When Fe5SiO8 (space group #14) is calculated with r²SCAN+U, the total magnetic moment per atom is 0.00 Bohr magnetons per atom. We ran r2SCAN on the KPtBi2 (0001) surface (space group #160) and found that its γ_surf is 0.36 J/m2.